formula  space group  case  method  remark  result
Re–Ir pair (neutral atoms, isolated)  -  lowest electronic state found, relative to the separated-atom limit  scalar-relativistic MP2  not checked against measurements  interaction energy ΔE_int at 0.45 Å 7594.8 eV; interaction energy ΔE_int at 0.5 Å 5336.1 eV
HfC  Fm-3m  Ir migration by the vacancy mechanism, on C's site, paired with a vacancy of C  r2SCAN  -  net atomic charge of Ir from Bader analysis, lowest-energy state -1.74 e; Ir magnetic moment in the lowest-energy configuration 0 μB; relaxation volume in the lowest-energy state 17.3 Å3; nearest iridium-hafnium separation in the lowest-energy state 2.45 Å